Simulation summary

PBEsol + Landauer transport predicts that the L12 Al3Sc(111) / CsCl-type RhAl(110) junction (listed from the bottom up, matched at 5:12 surface cells, strained by up to 1.5%, each crystal's close-packed rows turned from the last one's by 19°) (remark: the same calculation in r2SCAN missed its lab check on sharp joins of pure metals; an idealized interface) has a specific resistance of 3.54 fΩ m², a mean electron reflection probability (incident from the lower Al3Sc) of 67.2 %, a mean electron reflection probability (incident from the upper RhAl) of 58.9 % and a Landauer conductance per area of 0.1783 ×10¹⁵ S/m². r2SCAN + Landauer transport predicts that the Σ39 (752)[-111] symmetric tilt grain boundary in bcc W (remark: this method missed its lab check) has a specific resistance of 1.36 fΩ m², a mean electron reflection probability of 53.0 % and a Landauer conductance per area of 0.3887 ×10¹⁵ S/m². PBEsol + Landauer transport gives the Σ19 (331)[1-10] symmetric tilt grain boundary in rock-salt ZrN (remark: the same calculation in r2SCAN missed its lab check on pure metals' clean boundaries) a specific resistance of 1.11 fΩ m², a mean electron reflection probability of 55.9 % and a Landauer conductance per area of 0.5046 ×10¹⁵ S/m². PBEsol + SOC + Landauer transport predicts that the (21-33) twin interface in hcp Hf (remark: the same calculation in r2SCAN missed its lab check) has a specific resistance of 2.21 fΩ m², a mean electron reflection probability of 53.9 % and a Landauer conductance per area of 0.2440 ×10¹⁵ S/m².